{"formula": "amorphous Al0.5Ho0.5O0.91N0.39 in contact with GaN", "xc": "DFT (r2SCAN)", "remark": "a learned potential made the glass", "insulator density [g/cm3]": 6.272, "optical dielectric constant of the insulator": 3.946}
{"formula": "amorphous Hf0.7B0.3O1.85 in contact with GaN", "xc": "DFT (r2SCAN)", "remark": "a learned potential made the glass", "insulator density [g/cm3]": 7.058, "optical dielectric constant of the insulator": 3.530}
{"formula": "amorphous Sc0.5Si0.5O1.5N0.17 in contact with GaN", "xc": "DFT (r2SCAN)", "remark": "a learned potential made the glass", "insulator density [g/cm3]": 2.927, "optical dielectric constant of the insulator": 3.142}
{"formula": "amorphous Zr0.8B0.2O1.63N0.18 in contact with single-layer MoS2", "xc": "DFT (r2SCAN)", "remark": "a learned potential made the glass; this method failed its lab check", "insulator density [g/cm3]": 4.774, "optical dielectric constant of the insulator": 4.433}
{"formula": "amorphous Er0.6Al0.4O1.09N0.27 in contact with GaN", "xc": "DFT (r2SCAN)", "remark": "a learned potential made the glass", "insulator density [g/cm3]": 6.929, "optical dielectric constant of the insulator": 3.832}
{"formula": "amorphous Ga0.6Zr0.4O1.24N0.31 on Si", "xc": "DFT (r2SCAN)", "remark": "a learned potential made the glass; this method failed its lab check", "insulator density [g/cm3]": 5.102, "optical dielectric constant of the insulator": 4.269}
{"formula": "amorphous CaZrO3 in contact with 4H-SiC", "xc": "DFT (r2SCAN)", "remark": "a learned potential made the glass", "insulator density [g/cm3]": 4.048, "optical dielectric constant of the insulator": 3.629}
{"formula": "amorphous Zn0.6Sc0.4O1.2 on SiGe3", "xc": "DFT (r2SCAN)", "remark": "a learned potential made the glass; this method failed its lab check", "insulator density [g/cm3]": 4.674, "optical dielectric constant of the insulator": 4.078}
{"formula": "amorphous In0.8Nb0.2O1.7 on Si", "xc": "DFT (r2SCAN)", "remark": "a learned potential made the glass; this method failed its lab check", "insulator density [g/cm3]": 6.025, "optical dielectric constant of the insulator": 4.207}
{"formula": "amorphous Hf0.7Ca0.3O1.7 on GaN", "xc": "DFT (r2SCAN)", "remark": "a learned potential made the glass", "insulator density [g/cm3]": 7.228, "optical dielectric constant of the insulator": 3.720}
{"formula": "amorphous Si0.8In0.2O1.9 in contact with Si", "xc": "DFT (r2SCAN)", "remark": "a learned potential made the glass; this method failed its lab check", "insulator density [g/cm3]": 2.867, "optical dielectric constant of the insulator": 2.352}
{"formula": "amorphous Lu0.9Ti0.1O1.55 in contact with GaN", "xc": "DFT (r2SCAN)", "remark": "a learned potential made the glass", "insulator density [g/cm3]": 8.703, "optical dielectric constant of the insulator": 3.783}
{"formula": "amorphous B0.5Ga0.5O1.09N0.27 in contact with 4H-SiC", "xc": "DFT (r2SCAN)", "remark": "a learned potential made the glass", "insulator density [g/cm3]": 3.406, "optical dielectric constant of the insulator": 2.925}
{"formula": "amorphous Hf0.6Sc0.4O1.8 on InP", "xc": "DFT (r2SCAN)", "remark": "a learned potential made the glass; this method failed its lab check", "insulator density [g/cm3]": 7.008, "optical dielectric constant of the insulator": 4.088}
{"formula": "amorphous Tb0.8Si0.2O1.6 on SiGe", "xc": "DFT (r2SCAN)", "remark": "a learned potential made the glass; this method failed its lab check", "insulator density [g/cm3]": 6.935, "optical dielectric constant of the insulator": 3.522}
{"formula": "amorphous SiTiO4 in contact with GaN", "xc": "DFT (r2SCAN)", "remark": "a learned potential made the glass", "insulator density [g/cm3]": 2.429, "optical dielectric constant of the insulator": 2.849}